DFT results

According to r2SCAN+rVV10, CaLa4Sb5 (Immm, #71) has a mean Bader basin volume (Ca) of 15.5 Å³, a mean Bader basin volume (La) of 24.4 Å³ and a mean Bader basin volume (Sb) of 46.2 Å³. According to r2SCAN, Bi6MgO7(PO4)2 (C2, #5) has a mean Bader basin volume (Bi) of 19.2 Å³, a mean Bader basin volume (Mg) of 4.9 Å³, a mean Bader basin volume (P) of 2.9 Å³ and a mean Bader basin volume (O) of 14.7 Å³.